{"formula": "MgCl2 (0001) on top of ε-GaSe (0001)", "xc": "r²SCAN+rVV10", "work of separation [J/m²]": 0.213, "shortest distance across [Å]": 3.85, "interface dipole [eV]": -0.0397}